compound & symmetry & method & resistivity times mean free path along worst axis [×10⁻¹⁶ Ω m²] \\
\hline
Mn-Ni-Pt compound MnNiPt6 & #123 & r²SCAN & 10.5 \\
Pt-Zn-Ga compound PtZnGa2 & #63 & r²SCAN & 18.9 \\